Simulation summary

| Compound | Case | Method | sum of the sphere-projected local magnetic moments on the SiF at 8.89 fs [μB] | sum of the sphere-projected local magnetic moments on the SiF at 18.4 fs [μB] | sum of the sphere-projected local magnetic moments on the SiF at 29.08 fs [μB] | sum of the sphere-projected local magnetic moments on the SiF at 42.29 fs [μB] | sum of the sphere-projected local magnetic moments on the SiF at 58.42 fs [μB] | sum of the sphere-projected local magnetic moments on the SiF at 80.29 fs [μB] |
|---|---|---|---|---|---|---|---|---|
| F-modified H-Si(110) (originally one H on each top Si, 9.6 F/nm² in place of H) | recoil ejection of SiF from the surface, COM kick to SiF along the outward normal, E$_{recoil}$ = 8.71 eV, 3 Si-Si bonds to slab, group's Si at depth 1.34 Å from topmost atom, A$_{cell}$ = 1.25 nm², T = 0 K, one run | r2SCAN molecular dynamics | 0.00 | 0.00 | 0.00 | 0.00 | 0.00 | 0.12 |